BaAu3Ni2 [P6/mmm, hexagonal] by PET-OMat-S (machine-learned potential) → elastic constant C44 48.02 GPa, Poisson's ratio (Hill average) 0.331, longitudinal speed of sound in a polycrystal 3.431 km/s, transverse speed of sound in a polycrystal 1.724 km/s, elastic Debye temperature 213.3 K
PtCo2 [Fd-3m, cubic] by BEEF-vdW → elastic constant C44 83.27 GPa, largest spin moment on one atom 1.837 μB, Poisson's ratio (Hill average) 0.342, longitudinal speed of sound in a polycrystal 4.638 km/s, transverse speed of sound in a polycrystal 2.276 km/s, elastic Debye temperature 325.5 K
Zr4ZnCd [P4/nmm] by PET-MAD-S 1.6 (machine-learned potential) → elastic constant C44 58.57 GPa, Poisson's ratio (Hill average) 0.353, longitudinal speed of sound in a polycrystal 4.056 km/s, transverse speed of sound in a polycrystal 1.935 km/s, elastic Debye temperature 234.0 K
Zn3InAlSe6 [R3, rhombohedral] by MACE-MPA-0 (machine-learned potential) → elastic constant C44 19.50 GPa, Poisson's ratio (Hill average) 0.283, longitudinal speed of sound in a polycrystal 3.860 km/s, transverse speed of sound in a polycrystal 2.123 km/s, elastic Debye temperature 238.6 K
CaCu6Ga2 [P4/mmm, tetragonal], in the CaCu6Si2 lattice by PET-OMAD-S (machine-learned potential) → elastic constant C44 65.16 GPa, Poisson's ratio (Hill average) 0.359, longitudinal speed of sound in a polycrystal 4.796 km/s, transverse speed of sound in a polycrystal 2.249 km/s, elastic Debye temperature 314.0 K
Ga4Al3N7 [R3m, rhombohedral] by PET-OMAD-S (machine-learned potential) → elastic constant C44 136.0 GPa, Poisson's ratio (Hill average) 0.227, longitudinal speed of sound in a polycrystal 8.728 km/s, transverse speed of sound in a polycrystal 5.188 km/s, elastic Debye temperature 824.3 K
PbB2Te4 [I422] by MACE-MPA-0 (machine-learned potential) → elastic constant C44 16.07 GPa, Poisson's ratio (Hill average) 0.267, longitudinal speed of sound in a polycrystal 2.986 km/s, transverse speed of sound in a polycrystal 1.685 km/s, elastic Debye temperature 182.2 K
ScCu4Sb2 [P42/mnm, tetragonal] by PET-OMat-S (machine-learned potential) → elastic constant C44 12.68 GPa, Poisson's ratio (Hill average) 0.418, longitudinal speed of sound in a polycrystal 3.890 km/s, transverse speed of sound in a polycrystal 1.463 km/s, elastic Debye temperature 191.6 K
AgCu2ZrSe4 [I-42m, tetragonal] by SevenNet-l3i5 (machine-learned potential) → elastic constant C44 15.30 GPa, Poisson's ratio (Hill average) 0.400, longitudinal speed of sound in a polycrystal 3.534 km/s, transverse speed of sound in a polycrystal 1.444 km/s, elastic Debye temperature 166.9 K
Sc3Ni2Cu [P-3m1, trigonal] by MACE-MPA-0 (machine-learned potential) → elastic constant C44 46.75 GPa, Poisson's ratio (Hill average) 0.307, longitudinal speed of sound in a polycrystal 5.419 km/s, transverse speed of sound in a polycrystal 2.859 km/s, elastic Debye temperature 374.1 K
TiV3W8 [P-4m2, tetragonal] by PET-OMat-S (machine-learned potential) → elastic constant C44 88.58 GPa, Poisson's ratio (Hill average) 0.345, longitudinal speed of sound in a polycrystal 4.755 km/s, transverse speed of sound in a polycrystal 2.314 km/s, elastic Debye temperature 301.3 K
W2GaC [P63/mmc], on the lattice of Cr2GaC by SevenNet-0 (machine-learned potential) → elastic constant C44 152.3 GPa, Poisson's ratio (Hill average) 0.432, longitudinal speed of sound in a polycrystal 6.913 km/s, transverse speed of sound in a polycrystal 2.397 km/s, elastic Debye temperature 362.7 K
CrFe2Rh [I-4m2, tetragonal] by MACE-MPA-0 (machine-learned potential) → elastic constant C44 116.2 GPa, Poisson's ratio (Hill average) 0.269, longitudinal speed of sound in a polycrystal 5.399 km/s, transverse speed of sound in a polycrystal 3.035 km/s, elastic Debye temperature 435.6 K
LuScGa2O6 [P-3, trigonal] by MACE-MPA-0 (machine-learned potential) → elastic constant C44 110.0 GPa, Poisson's ratio (Hill average) 0.291, longitudinal speed of sound in a polycrystal 6.486 km/s, transverse speed of sound in a polycrystal 3.520 km/s, elastic Debye temperature 516.0 K
CaLa2O4 [Fd-3m, cubic] by r2SCAN meta-GGA → elastic constant C44 41.31 GPa, Poisson's ratio (Hill average) 0.329, longitudinal speed of sound in a polycrystal 5.468 km/s, transverse speed of sound in a polycrystal 2.759 km/s, elastic Debye temperature 347.4 K
Sc3Pd2Cu [P-3m1, trigonal] by MACE-MPA-0 (machine-learned potential) → elastic constant C44 34.27 GPa, Poisson's ratio (Hill average) 0.321, longitudinal speed of sound in a polycrystal 4.663 km/s, transverse speed of sound in a polycrystal 2.394 km/s, elastic Debye temperature 305.0 K
Fe5Pt4Co [P4/mmm, tetragonal] by EAM (force field) → elastic constant C44 92.36 GPa, Poisson's ratio (Hill average) 0.382, longitudinal speed of sound in a polycrystal 4.172 km/s, transverse speed of sound in a polycrystal 1.822 km/s, elastic Debye temperature 264.0 K
Mn2FeSn [P4/mmm, tetragonal] by MACE-MPA-0 (machine-learned potential) → elastic constant C44 83.59 GPa, Poisson's ratio (Hill average) 0.272, longitudinal speed of sound in a polycrystal 4.700 km/s, transverse speed of sound in a polycrystal 2.631 km/s, elastic Debye temperature 357.4 K
Lu3RuGa2Zn3 [P-62m, hexagonal], in the Sc3RuGa2Zn3 lattice by PET-OMat-S (machine-learned potential) → elastic constant C44 61.20 GPa, Poisson's ratio (Hill average) 0.352, longitudinal speed of sound in a polycrystal 3.985 km/s, transverse speed of sound in a polycrystal 1.903 km/s, elastic Debye temperature 244.8 K
Ti2ZrCo3 [P4/mmm, tetragonal] by MACE-MPA-0 (machine-learned potential) → elastic constant C44 34.16 GPa, Poisson's ratio (Hill average) 0.366, longitudinal speed of sound in a polycrystal 5.433 km/s, transverse speed of sound in a polycrystal 2.495 km/s, elastic Debye temperature 346.2 K
CoCr2SnO6 [R3] by SevenNet-0 (machine-learned potential) → elastic constant C44 61.65 GPa, Poisson's ratio (Hill average) 0.348, longitudinal speed of sound in a polycrystal 6.614 km/s, transverse speed of sound in a polycrystal 3.196 km/s, elastic Debye temperature 481.5 K
Cr5Rh [P4/mmm, tetragonal] by SevenNet-0 (machine-learned potential) → elastic constant C44 43.10 GPa, Poisson's ratio (Hill average) 0.389, longitudinal speed of sound in a polycrystal 6.022 km/s, transverse speed of sound in a polycrystal 2.565 km/s, elastic Debye temperature 372.6 K
AgYTe2 [I-42d, tetragonal] by PET-OMat-S (machine-learned potential) → elastic constant C44 5.56 GPa, Poisson's ratio (Hill average) 0.436, longitudinal speed of sound in a polycrystal 2.819 km/s, transverse speed of sound in a polycrystal 0.951 km/s, elastic Debye temperature 96.12 K
BaPt [P63/mmc] by HISS → elastic constant C44 17.29 GPa, Poisson's ratio (Hill average) 0.334, longitudinal speed of sound in a polycrystal 2.959 km/s, transverse speed of sound in a polycrystal 1.478 km/s, elastic Debye temperature 158.0 K